Calculations on CaCoNiPb2 in P42/mmc with MACE-MPA-0 (machine-learned potential) yield a lowest Γ-point phonon frequency excluding acoustic modes (imaginary reported as negative) of -38.61 cm-1.

With PBEsol, we obtain for TaNbO5 in Pm (under biaxial strain of +2.4% in the (001) plane, other dimensions fixed) an elastic strain energy of 24.86 meV atom⁻¹ and an average of the two in-plane principal stresses (tension taken as positive) of 11.98 GPa.

Calculations on trirutile Ta2VO6 (biaxially strained by +2% in the (100) plane) with PBEsol (remark: not the ground state) yield a maximum site-projected spin moment of 2.234 μB, an elastic strain energy of 6.250 meV atom⁻¹ and an average of the two in-plane principal stresses (tension taken as positive) of 4.679 GPa.

With LDA, we obtain for Fe2Ga2S5 in P-3m1 (remark: not the ground state; doubtful) an E_form of -0.57 eV/atom.

Calculations on Na2SrSe2 in P-3m1 with r²SCAN0 yield a theoretical Eg of 4.34 eV.

With PBEsol, we obtain for ZnTiF6 in Fm-3m (remark: without LO-TO splitting) a top zone-centre optical mode of 673 cm-1.

Calculations on ScAgNiGa in F-43m with r2SCAN yield an E_form of -0.35 eV/atom.

Calculations on CF4 (carbon tetrafluoride) in C2/c with optB86b-vdW yield a theoretical lowest direct bandgap of 9.604 eV.

With HSE06, we obtain for Sc5YGaN7 in R3m a theoretical Eg of 1.18 eV.

With PBEsol, we obtain for Zr2ScFe2Cu in I4mm (biaxially strained by +2.4% in the (110) plane) a N(E) within ~0.4 eV of EF of 0.767 states/eV per atom, an elastic strain energy of 13.35 meV atom⁻¹ and an average of the two in-plane principal stresses (tension taken as positive) of 5.771 GPa.

With vdW-DF2, we obtain for Zr2NiSi3 in Fmmm an E_form of -0.48 eV/atom.

Calculations on CsScTe2 in Ama2 with PBEsol yield a B0 of 7 GPa.